DFT-r2SCAN run on Li3Mo3O8 (space group R3m) finished: highest magnetic moment on any atom = 0.23 μ_B, volume magnetization μ0M = 0.00 T
r²SCAN+rVV10 run on K2ZnTe2 (space group Ibam) finished: E_form = -1.03 eV atom⁻¹
DFT-r2SCAN run on Na2FeO3 (space group C2/c) finished: highest magnetic moment on any atom = 2.91 μ_B, volume magnetization μ0M = 0.00 T, E(lowest non-FM order) − E(FM) = -92 meV per magnetic atom
DFT-HSE06 run on La2Cd3O2Br8 (space group P-3m1) finished: theoretical direct band gap = 4.21 eV
DFT-r2SCAN run on CoNiB2 (space group Pmc21) finished: theoretical density = 7.42 g/cm^3, formation energy with respect to competing phases = 13 meV atom⁻¹, cohesive energy of the solid = 5.69 eV atom⁻¹, DOS at the Fermi level = 0.29 per eV per atom
DFT-r2SCAN run on LiMg2Sn (space group Fm-3m) finished: E_form = -0.15 eV atom⁻¹
r²SCAN+D4 run on NHS2O4F2 (space group P21) finished: E_form = -1.18 eV atom⁻¹
DFT-r2SCAN run on MnAuSn2 (space group P-3m1) finished: highest magnetic moment on any atom = 3.92 μ_B, volume magnetization μ0M = 0.00 T, absolute spin polarisation at the Fermi level = 0.0 %, E(lowest non-FM order) − E(FM) = -27 meV per magnetic atom
r²SCAN+rVV10 run on LaHSe (space group P-6m2) finished: theoretical density = 6.13 g/cm^3
DFT-r2SCAN run on CuF3 (space group Im-3) finished: total magnetic moment per atom = 0.00 μB per atom
DFT-HSE06 run on RbPb2AuO4 (space group P4mm) finished: theoretical direct band gap = 2.76 eV, theoretical density = 5.74 g/cm^3
r²SCAN+U run on CeBiThF4 (space group P63mc) finished: volume per atom = 17.9 Å3/atom